DFT results

Crystal & Case & Method & Remark & Decadic logarithm of the reaction probability per incident molecule at 400 °C \\
\hline
clean Mo(110) & reaction MoO2Cl2 → MoO2Cl* + Cl* at a full inhibitor layer of 1,3-diisopropylimidazol-2-ylidene (bound by IiPr → C9H15N2* + ½ H2; 2.0 per nm²), less one molecule per cell,, cell footprint 1.54 nm², gas pressure set to 10 Pa & transition-state theory on optB88-vdW//r2SCAN+rVV10 & not checked against measurements; an upper limit; with estimated vibrations & 0.0 \\